r²SCAN run on Lu₆Mn₂₃ (space group Fm3̄m, cubic) finished: density ρ = 7.80 g cm⁻³, energy above the lowest-energy combination of other phases = -38 meV per atom, atomisation energy per atom = 3.57 eV atom⁻¹, density of states at the Fermi level = 0.47 per eV per atom
r²SCAN+rVV10 run on NaCd₄P₃ (space group R3̄m, rhombohedral) finished: density ρ = 5.25 g cm⁻³, energy above the lowest-energy combination of other phases = -6 meV per atom, atomisation energy per atom = 2.39 eV atom⁻¹
r²SCAN+rVV10 run on MgPt2Sn2 (space group Pmmn) finished: density ρ = 11.08 g cm⁻³, energy above the lowest-energy combination of other phases = 46 meV per atom, atomisation energy per atom = 4.79 eV atom⁻¹, density of states at the Fermi level = 0.28 per eV per atom
r²SCAN run on Rb₃Au₃Sb₂ (space group R3̄m, rhombohedral) finished: density ρ = 6.73 g cm⁻³, energy above the lowest-energy combination of other phases = -34 meV per atom, atomisation energy per atom = 2.75 eV atom⁻¹
GGA-PBEsol run on TaVC₂ (space group R3̄m, rhombohedral) finished: density ρ = 10.74 g cm⁻³, energy above the lowest-energy combination of other phases = 67 meV per atom, density of states at the Fermi level = 0.39 per eV per atom
r²SCAN+rVV10 run on TcIn (space group I4/mmm, tetragonal) finished: density ρ = 9.49 g cm⁻³, energy above the lowest-energy combination of other phases = -17 meV per atom, atomisation energy per atom = 4.72 eV atom⁻¹, density of states at the Fermi level = 0.45 per eV per atom
r²SCAN+rVV10 run on Sc2MoO6 (space group P42/mnm) finished: density ρ = 4.48 g cm⁻³, energy above the lowest-energy combination of other phases = 24 meV per atom, atomisation energy per atom = 6.61 eV atom⁻¹
r²SCAN+rVV10 run on Bi₃AsSe₂ (space group C2/c, monoclinic) finished: density ρ = 8.69 g cm⁻³, energy above the lowest-energy combination of other phases = 120 meV per atom, atomisation energy per atom = 2.82 eV atom⁻¹, density of states at the Fermi level = 0.48 per eV per atom
r²SCAN+rVV10 run on Na₂MgSnS₄ (space group C2, monoclinic) finished: density ρ = 2.92 g cm⁻³, energy above the lowest-energy combination of other phases = 49 meV per atom, atomisation energy per atom = 3.65 eV atom⁻¹
r²SCAN+rVV10 run on Sr₄Zr₃TiO₁₂ (space group P1̄, triclinic) finished: density ρ = 5.40 g cm⁻³, energy above the lowest-energy combination of other phases = 15 meV per atom, atomisation energy per atom = 6.85 eV atom⁻¹
r²SCAN run on Fe₂BiO (space group I4₁/amd, tetragonal) finished: density ρ = 7.88 g cm⁻³, energy above the lowest-energy combination of other phases = 403 meV per atom, atomisation energy per atom = 3.93 eV atom⁻¹, density of states at the Fermi level = 0.45 per eV per atom
r²SCAN+rVV10 run on PdAgTl (space group P6₃/mmc, hexagonal) finished: density ρ = 12.73 g cm⁻³, energy above the lowest-energy combination of other phases = 58 meV per atom, atomisation energy per atom = 3.42 eV atom⁻¹, density of states at the Fermi level = 0.34 per eV per atom
r²SCAN run on Nb2GeC MAX phase (space group P63/mmc) finished: density ρ = 7.82 g cm⁻³, atomisation energy per atom = 6.69 eV atom⁻¹, density of states at the Fermi level = 0.325 per eV per atom; vs experiment: density = 7.7 g/cm³ (theoretical density from lattice parameters)
r²SCAN+rVV10 run on HgZnSeS (space group R3m, rhombohedral) finished: density ρ = 6.55 g cm⁻³, energy above the lowest-energy combination of other phases = 84 meV per atom, atomisation energy per atom = 2.58 eV atom⁻¹
r²SCAN+U run on Ca₄MnFe₃O₁₀ (space group P2₁/c, monoclinic) finished: density ρ = 4.04 g cm⁻³, energy above the lowest-energy combination of other phases = 3 meV per atom
r²SCAN run on CaZnTeS (space group P3m1, trigonal) finished: density ρ = 3.70 g cm⁻³, energy above the lowest-energy combination of other phases = 164 meV per atom, atomisation energy per atom = 3.55 eV atom⁻¹